With r²SCAN, we obtain for ZrCl₄ (space group P2/c) an electronic permittivity of 3.15.
With r²SCAN, we obtain for Bi₂ZnPdO₆ (space group C2/c) an electronic permittivity of 8.47, a lowest optical vibration at Γ of 58 cm⁻¹, a highest vibration at Γ, with the longitudinal shift of 627 cm⁻¹ and a mean frequency of the polar vibrations of 91 cm⁻¹.
With r²SCAN, we obtain for Ba₃Ti₂O₇ (space group Fmm2) an electronic permittivity of 4.87, a lowest optical vibration at Γ of 79 cm⁻¹, a highest vibration at Γ, with the longitudinal shift of 657 cm⁻¹ and a mean frequency of the polar vibrations of 199 cm⁻¹.
With r²SCAN, we obtain for Ba₂ScPaO₆ (space group Fm3̄m) an electronic permittivity of 4.31.
With r²SCAN, we obtain for TlC₄N₃ (space group P1̄) an electronic permittivity of 3.02, a lowest optical vibration at Γ of 21 cm⁻¹ and a highest vibration at Γ, with the longitudinal shift of 2274 cm⁻¹.
Calculations on NiRuP4 (space group P21) with r²SCAN yield an electronic permittivity of 28.72, a lowest optical vibration of 140 cm⁻¹, a highest vibration at Γ, with the longitudinal shift of 495 cm⁻¹, a largest principal refractive index of 5.57 and a mean Born charge of Ni of -3.15 e.
Calculations on Sr(ClO3)2 (space group Fdd2) with r²SCAN yield an electronic permittivity of 2.60.
With r²SCAN, we obtain for Li₃SbS₃ (space group R3m) an electronic permittivity of 4.93, a lowest optical vibration at Γ of 120 cm⁻¹, a highest vibration at Γ, with the longitudinal shift of 442 cm⁻¹ and a mean frequency of the polar vibrations of 233 cm⁻¹.
With r²SCAN, we obtain for ilmenite-type AgSbO₃ an electronic permittivity of 4.42, a lowest optical vibration of 73 cm⁻¹, a highest vibration at Γ, with the longitudinal shift of 653 cm⁻¹ and a frequency of Ag in step with its own copies of 85 cm⁻¹.
With r²SCAN, we obtain for λ-Ta₂O₅ (space group Pbam) an electronic permittivity of 5.32, a lowest optical vibration of 58 cm⁻¹, a highest vibration at Γ, with the longitudinal shift of 957 cm⁻¹, a largest principal refractive index of 2.49 and a largest principal Born charge of Ta of 9.11 e. Experiment gives Ta2O5 (phase not stated) an electronic permittivity of 4.84 (from refractive index squared).
Calculations on AlVBPO₈ (space group P2) with r²SCAN yield an electronic permittivity of 2.70, a lowest optical vibration at Γ of 29 cm⁻¹ and a highest vibration at Γ, with the longitudinal shift of 1217 cm⁻¹.
Calculations on Li2MgBr4 (space group I-42m) with r²SCAN yield an electronic permittivity of 2.74.